Simulation summary

β-gallium sesquioxide (C2/m, No. 12), S_O-Ga_i pair, charge +3, on the Ga site with 4 O at 1.84 to 1.87 Å and the O site with 3 Ga at 1.84 to 1.94 Å, atom: S with 4 Ga at 2.22 to 2.59 Å and 4 O at 2.85 to 2.87 Å, part of the defect
functional: r²SCAN ΔSCF
remark: such values missed their lab check, which had only other elements
S 2p BE shift referenced to the sulfur-on-oxygen defect with charge 0: 1.01 eV
initial-state component of the S 2p XPS chemical shift, referenced to sulfur substituting for oxygen in the 0 charge state: 1.08 eV
final-state component of the S 2p CLS (vs. S_O with q = 0): -0.07 eV

Si(111), with one H on each top Si atom, etch step (*Si)3Si• + XeF2(g) → (*Si)3SiF + XeF(g) (the dangling bond taking F from XeF2), 1.15 nm² cell
functional: RPBE//r²SCAN+rVV10
remark: not checked against measurements; other bonds change too
relative energy of the separated products (separated reactants = 0): -2.97 eV
desorption energy of the gas-phase product: 2.20 eV

wurtzite GaN (P63mc), Fe on Ga's site next to Zn on Ga's site, charge 0, spin 2, about C1 symmetry, nucleus: Fe with 4 N at 1.87 to 1.95 Å, part of the defect and with the most spin
functional: r²SCAN on HSE06 geometries
remark: transition-metal guests' couplings missed their lab check; the orbital term is left out, and may be large
A_iso(⁵⁷Fe): -10.8 MHz
axial component T of the ⁵⁷Fe hyperfine tensor (A∥ = a_iso + 2T): 2.14 MHz

Si-doped γ-InSe (space group R3m), 2% Si on the In sublattice, 3.4×10²⁰ cm⁻³, bulk layered crystal, periodic neutral dopants, site beside 3 Se and 1 In (lower half of its layer, along z), undoped r2SCAN+rVV10 lattice, site symmetry 3m, no SOC
functional: LAK on r²SCAN+rVV10 geometries
remark: not checked against measurements; another form is close in energy, and other methods may prefer it
ε_F − ε_c for rigid undoped-host bands at matched electron concentration: 0.608 eV
rigid-band density of states at the Fermi level of the undoped host at the same electron concentration: 4e+21 per eV per cm³

a shorted capacitor of polar (Pca21) Hf0.5Zr0.5O2 (001) between Mo(110) electrodes, 8 cation planes thick, ordered alloy, bcc Mo strained to fit the film, abrupt single-domain model, polarization counted from cubic fluorite, with Zr in place of all the outermost cations at its top interface, polarized toward the top interface, at the interface that the polarization points away from
functional: r²SCAN+rVV10
remark: not checked against measurements
areal density of O(film)–Mo(electrode) contacts: 18.9 per nm²
minimum distance between O in the film and Mo in the electrode: 2.06 Å
average contact length d_avg from oxygen in the film to molybdenum in the electrode: 2.18 Å
areal density of Hf(film)–Mo(electrode) contacts: 12.6 per nm²
minimum distance between Hf in the film and Mo in the electrode: 2.95 Å
average contact length d_avg from hafnium in the film to molybdenum in the electrode: 3.43 Å

MoO2Br2* + H* -> MoO2Br* + HBr* on Mo/Si-terminated tetragonal MoSi2 (110)
functional: harmonic transition-state theory on optB88-vdW//rev-vdW-DF2
remark: the same calculation in rev-vdW-DF2 missed its lab check on barriers; the saddle is mainly another motion than the bond's breaking
log10 of the forward rate constant in s⁻¹ at 200 °C, per site at unit coverages: -2.2
log10 of the forward rate constant in s⁻¹ at 300 °C, per site at unit coverages: 0.7
log10 of the forward rate constant in s⁻¹ at 400 °C, per site at unit coverages: 2.8
log₁₀(k_−1/s⁻¹), reverse step, per site with θ = 1 for each reacting adsorbate, T = 300 °C: 11.7

an adlayer of PtCp on Pt(111), 1.69 nm² cell
functional: rev-vdW-DF2
work function at a coverage of 3.5 per nm²: 4.15 eV
average QTAIM (Bader) charge per adsorbate at 3.5 nm⁻²: 0.08 e
work function at a coverage of 4.1 per nm²: 4.06 eV
average QTAIM (Bader) charge per adsorbate at 4.1 nm⁻²: 0.06 e
work function at a coverage of 4.7 per nm²: 4.36 eV
average QTAIM (Bader) charge per adsorbate at 4.7 nm⁻²: 0.03 e

amorphous In2O3, O atom (bonded to 4 In at 2.12 to 2.35 Å), quenched, defect-free, sample ID 6
functional: LAK on r²SCAN geometries
remark: such values missed their lab check; a learned potential made the glass; the sign means little, as η is near 1
C_Q (e²qQ/h) of ¹⁷O: -1.38 MHz

an O vacancy with added N near the interface of amorphous HfO2 on amorphous In2O3, 6.5 Å into the amorphous In2O3 from interface 1
functional: HISS
remark: one site in one model; shallow levels aren't counted; the defect moves or rebonds away from this site; includes a wider rearrangement of the stack; a more oxidized form may be more stable; its depth differs with its charge
most stable charge state over the full E_F range of the a-In2O3 bandgap: 5 e

reaction AlH(N(CH3)2)2* → AlH(N(CH3)2)* + N(CH3)2* on Al-terminated D023-ZrAl3(110)
functional: r²SCAN+rVV10//rev-vdW-DF2
remark: this method puts whole depositions too far uphill
reaction energy for separately adsorbed reactants and products: -0.04 eV

reaction Ru(acac)(CO)2* → Ru(CO)2* + acac* on Al/Ru-terminated RuAl(110), acac: acetylacetonate
functional: RPBE//rev-vdW-DF2
remark: this method puts whole depositions too far uphill
reaction energy for separately adsorbed reactants and products: 0.11 eV

the gas-phase dissociation Nb(O)HEt2 → Nb(O)HEt + C2H5
functional: PBE0-D3(BJ)//ωB97X-D3(BJ)
remark: not checked against measurements
ΔE_diss(0 K): 2.76 eV

NiSi (Pnma), C-H pair (C off-centre on a vacant Ni site and interstitial H), MnP type structure, 96-site supercell, 2.28 Å apart, sharing no host neighbours, C beside 4 Si and 1 Ni, H beside 2 Ni and 1 Si
functional: DFT-r2SCAN
d_min(H-Ni): 1.60 Å

gaseous V(SMe)4, name: tetrakis(methanethiolato)vanadium
functional: ωB97M-V//ωB97X-D3(BJ)
V(3d) character of the hole left by vertical ionisation: 88 %
RMS radius of the vertically ionized orbital: 1.3 Å

bare β-Si3N4(0001), O atom (bonded to C, and to Si of the surface; one of 2 alike) of intact adsorbed CoCp(CO)2, coverage 0.67 per nm²
functional: r²SCAN+rVV10
remark: the surface is metastable, as it has a lower form
internuclear distance of the oxygen-carbon bond: 1.37 Å
bond length between adsorbate O and surface Si: 1.69 Å
vertical distance above the highest heavy atom of the adsorbate-free surface: 1.1 Å

a-In-Zn-O (cation ratio In:Zn = 2:1), O atom (bonded to 2 In and 2 Zn; to 3 In and 2 Zn without the defect; 3.00 Å from the defect) at an O vacancy holding one H (charge -1; as H on metal; the missing O was bonded to 3 In; nearest metals In at 1.7 Å, In at 2.3 Å, In at 2.5 Å, In at 3.0 Å and In at 3.0 Å)
functional: DFT-r2SCAN
remark: such values missed their lab check; a learned potential made the glass; the structure isn't a minimum in HSE06; it may ionize in a larger cell; metals trap two of the electrons, and in HSE06 such forms are almost never as stable as charge +1
C_Q (e²qQ/h) of ¹⁷O: 4.39 MHz
asymmetry parameter of the nuclear quadrupole interaction: 0.51

2×1-reconstructed clean Ge(001), reaction Al(CH3)3(g) → Al(CH3)2* + CH3* (dissociative adsorption; the two halves go to the two atoms of one dimer) at whichever two nearby dimer atoms give the lowest path (bare Ge and bare Ge), surface supercell of 2.56 nm²
functional: RPBE//r²SCAN+rVV10
remark: not checked against measurements
energy change on going from the separated reactants to the product: -0.76 eV

adsorbate-free Cu (100) facet, reacted HCl (split into Cl (on Cu) and H (on Cu)), surface coverage 0.99 nm⁻²
functional: r²SCAN on r²SCAN+rVV10 geometries
remark: other products may be lower
Φ (with adsorbate): 4.67 eV

ZnO(0001) (wurtzite, hydroxylated, 5.6 bridging OH/nm²), C atom (in C5H13InNO; bonded to 3 H and N; one of 2 alike) of the adsorbed product of the step O-InMe(dmp)* + H2O → O-In(OH)(dmp)* + CH4 (earlier: InMe2(dmp) binds at O-H and loses Me as CH4; dmp = 3-dimethylaminopropyl), surface coverage 0.92 nm⁻²
functional: PBEsol ΔSCF on r²SCAN+rVV10 geometries
remark: not checked against measurements; the slab has an unscreened polarization field; the product may have lower forms
core-level C 1s binding-energy shift (relative to C bonded to 3 H and N in gaseous InMe2(dmp)): -2.37 eV

the reaction N2O* → NO* + N* on Rh(111) precovered with 9.9 CO per nm², 1.01 nm² cell
functional: harmonic transition-state theory on RPBE//rev-vdW-DF2
remark: the barrier may be too high, as the path starts above the reactants' lowest state; the barrier may be too low, as DFT didn't follow the whole path; an earlier saddle may be higher
log₁₀(k_−1/s⁻¹), reverse step, per site with θ = 1 for each reacting adsorbate, T = 300 °C: 3.6
common logarithm of the reaction probability per surface collision from the gas phase at 300 °C, layer blocking not included: -14.4

3C-carborundum (F-43m, No. 216), Co_Si defect, μ_tot(q = +1) = 0 μB, μ_tot(q = 0) = 1 μB
functional: HSE06 + one-dimensional multiphonon theory
remark: a lower electronic state was found; from an extrapolated curve; other routes probably dominate; such values missed their lab check badly, and real capture can be far faster
direct MPE electron capture cross section at 300 K (initial charge +1): 3.4e-17 cm²
direct MPE electron capture cross section at 150 K (initial charge +1): 4.5e-17 cm²
direct MPE electron capture cross section at 450 K (initial charge +1): 4.3e-17 cm²
electron capture coefficient C_n at 300 K by direct multiphonon capture, initial charge state +1: 7.1e-10 cm³/s
apparent activation energy for thermally activated electron capture, from σ_n(T) near 300 K, capture at charge +1: 0.00 eV

GaAlAs2 (P-4m2) with Be on 12.5% of the Ga sites (1.4×10²¹ cm⁻³), ordered alloy, periodic array of neutral dopants, at the undoped r2SCAN lattice, no spin-orbit coupling
functional: TASK on r²SCAN geometries
remark: the same calculation in HSE06 missed its lab check
calculated carrier-induced bandgap shift at matched hole density (undoped host, uniform neutralising background): 0.029 eV
Drude effective mass of the pure host with as many valence-band holes on a homogeneous negative background: 0.507 mₑ
unscreened plasma energy of the undoped host at the same hole concentration with a jellium background: 1.93 eV

amorphous InGaZnO4, O atom (bonded to 2 Ga and 2 Zn; 2.43 Å from the defect) at an O vacancy holding one H (charge -1; as H on metal; the missing O was bonded to 2 Ga and 1 Zn; nearest metals Ga at 1.4 Å, Zn at 1.9 Å, Ga at 2.3 Å, Ga at 3.0 Å and Zn at 3.4 Å)
functional: DFT-r2SCAN
remark: not checked against measurements; a learned potential made the glass; it may ionize in a larger cell; metals trap two of the electrons, and in HSE06 such forms are almost never as stable as charge +1; without the cell's charged background, about 0.2 eV higher per unit of positive charge; with the core hole its sign may differ
O 1s BE shift (initial state only) vs. mean O BE of the defect-free film: 0.42 eV
change in the atom's initial-state O 1s binding energy on introducing the defect: -0.28 eV

LiF(100) slab, ligand transfer F* + HBr → Br* + HF, which hands Br to a top Li atom (originally bonded to 5 F), cell area 1.18 nm²
functional: r²SCAN+rVV10
new Br–Li bond length in the product: 2.55 Å

Ni(111) (clean surface), ordered monolayer of the amine C8H19N (R-NH2 → RNH2*, R = octyl), 4.81 × 10¹⁴ molecules/cm², 1 per cell
functional: rev-vdW-DF2
remark: this kind of calculation missed its lab check; such changes were mostly too negative
overlayer-induced change in work function ΔW: -3.14 eV

alpha-Al2O3 (R-3c), F on O's site next to Ge on Al's site, charge +1, spin 1/2, about C1 symmetry, nucleus: F with 3 Al at 1.82 to 2.12 Å, part of the defect, 2.3 Å from the atom with the most spin
functional: PBEsol on HSE06 geometries
remark: this charge is never the stable one
local spin population from Voronoi analysis: 0.090 electrons

zinc-blende indium monophosphide (F-43m, No. 216), O_P-Si_In pair, Q = +1, S = 1/2, point group ~Cs
functional: PBEsol on HSE06 geometries
remark: this charge is never the stable one
total indium spin population: 0.53 electrons
total oxygen spin population: 0.08 electrons
total phosphorus spin population: 0.38 electrons
total silicon spin population: 0.01 electrons

inward transport of atomic oxygen at the NbSi2 (10-12) facet terminated by silicon, 10 O adatoms per cell (9.8 per nm²), the least tightly bound one going from its lowest-energy adsorbed state to its lowest-energy absorbed state up to 2.15 Å deep, the rest staying on the surface
functional: RPBE on rescaled rev-vdW-DF2 geometries
remark: not checked against measurements; the layer reconstructs the surface, and other reconstructions may be lower; metastable, as a structure with one of the layer's atoms under the surface lies lower; the saddle leads to a state with another adatom moved
overall energy barrier without zero-point correction: 2.18 eV

PF3-precovered (3.7 nm⁻²), Si-terminated Mo3Si(110) with adsorbed SiH3SiH2, A = 1.35 nm²
functional: rev-vdW-DF2
remark: this method missed its lab check on clean surfaces; the layer rearranges into a higher form than its reference, and a lower one may exist
energy of formation from SiH4(g) and H2(g): -1.20 eV

a-InGaZnO (In:Ga:Zn = 2:3:1), Ga atom (bonded to 4 O; 3.22 Å from the defect) at an O vacancy holding one H (charge +1; as H on metal; the missing O was bonded to 2 Ga and 1 Zn; nearest metals Ga at 1.7 Å, Zn at 2.2 Å, Ga at 2.2 Å, Zn at 2.8 Å and Ga at 3.2 Å)
functional: LAK on r²SCAN geometries
remark: such values missed their lab check; a learned potential made the glass; includes a lasting rearrangement of the glass
⁷¹Ga C_Q: 14.8 MHz

O vacancy with added H and OH near the interface of SiO2 on Si0.75Ge0.25(001) strained to Si, 0.3 angstroms inside the Si0.75Ge0.25 from interface 1
functional: DFT-r2SCAN
remark: one site in one model; this method missed its lab check
bond length Si-H (q = 0): 1.511 Å
harmonic Si-H stretch frequency at charge 0: 2013 cm-1
anharmonic Si-H stretch wavenumber, charge state 0: 1930 cm-1
Si-D stretch frequency in the harmonic approximation, charge state 0: 1448 cm-1
anharmonically corrected Si-D stretch wavenumber for charge state 0: 1405 cm-1

H/Al(111) at a coverage of 4.8 atoms/nm², recoil ejection of AlH from the surface, AlH kicked as a whole normal to and out of the surface, 3 Al-Al and 2 Al-H bonds to the surface, Al lying 1.49 Å below the top atom, 0.83 nm² lateral cell, 0 K
functional: r²SCAN+rVV10 on r²SCAN geometries
remark: the same calculation in r2SCAN missed its lab check on differences between elements' cohesive energies
single-point removal energy of neutral AlH with no geometry optimization: 3.97 eV